Simulation summary

Q: What does DFT (PBEsol) give for the AgAl3(110) surface (P4/nmm, no. 129) (d_slab = 8.1 Å)?
A: The surface formation energy is 1.10 J m-2.

Q: What does DFT-LDA give for the (11-20) surface of Li2Ba2SbBi (P-6m2) (4.9 Å film) (remark: doubtful: it includes the strain energy of another functional's geometry)?
A: The surface formation energy is 0.58 J m-2.